Simulation summary

At the r2SCAN level, Sc2Ag2Zn15 in R-3m shows a ΔEf of -0.2 eV atom⁻¹.